Computed values

* PaSc3Ru3 (R3m), (10-11) surface: the study of adsorption in the RPA (on RPBE's orbitals and structures) energy of CO on one atom less that at its best other site, in the RPA 0.05 eV